Calculated properties

Task: estimate the GGA-PBE result for δ′-niobium mononitride (space group P63/mmc) (ε_biax = -1% in the (0001) plane).
Answer: N(E) within ~0.2 eV of EF 0.194 states/eV per atom, mean carrier speed at the Fermi energy 4.451 10⁵ m/s, strain-induced change in total energy 5.048 meV per atom and average of the two in-plane principal stresses (tension taken as positive) -7.381 GPa

Task: estimate the PET-OMAD-S (machine-learned potential) result for LuTl3 (space group Pm-3m).
Answer: Voigt–Reuss–Hill shear modulus 9.31 GPa, Young's modulus E in the Hill approximation 26.12 GPa, single-crystal elastic constant C11 49.46 GPa, single-crystal elastic constant C12 43.04 GPa, single-crystal elastic constant C44 18.29 GPa and Poisson's ratio (Voigt–Reuss–Hill average) 0.404

Task: estimate the LDA result for TiIn3N4 (space group Pm-3m).
Answer: K0 202 GPa

Q: What does GW (G0W0@PBE) give for wurtzite zinc(II) oxide (space group P63mc) (under uniaxial strain of +1.5% in the [0001] direction)?
A: The theoretical band-gap energy is 1.74 eV.
In experiments on unstrained ZnO (adamantine, P63mc), the band gap is 3.3 eV (300 K).